Simulation summary

| formula | symmetry | functional | ρ_calc [g/cm^3] | energy above the convex hull of competing phases [meV per atom] | cohesive energy (E_coh) [eV/atom] | total DOS at the Fermi energy [per eV per atom] |
|---|---|---|---|---|---|---|
| monoclinic Li3Si | C2/m | GGA-PBE | 1.40 | 30 | 2.58 | 0.18 |